First-principles data

1. tetragonal SrFe<sub>2</sub>Se<sub>4</sub> in I4/m, tetragonal: DFT-r2SCAN mean atomic volume 25.6 Å3/atom
2. tetragonal LuCuAs<sub>2</sub> in P4/nmm, tetragonal: DFT-r2SCAN formation energy from the elements -0.85 eV/atom
3. CuGeTeO6 in Pc: DFT-r2SCAN modulus of rigidity (G) 91 GPa, Young's modulus 237 GPa
4. rhombohedral Sr<sub>3</sub>SeCl<sub>4</sub> in R-3m, rhombohedral: DFT-PBE mean atomic volume 29.8 Å3/atom
5. orthorhombic TlNbWO<sub>6</sub> in Ima2, orthorhombic: DFT-HSE06 magnetic moment 0.00 Bohr magnetons per atom
6. trigonal PbBi<sub>4</sub>Te<sub>7</sub> in P-3m1, trigonal: DFT-HSE06 computed E<sub>g</sub>^dir 0.87 eV; vs lab value: band gap 0.2 eV
7. rhombohedral P<sub>4</sub>S<sub>6</sub>Br<sub>6</sub> in R3, rhombohedral: r²SCAN+D4 computed E<sub>gap</sub> 2.72 eV
8. orthorhombic AgBiSBr<sub>2</sub> in Cmcm, orthorhombic: DFT-HSE06 computed E<sub>gap</sub> 1.35 eV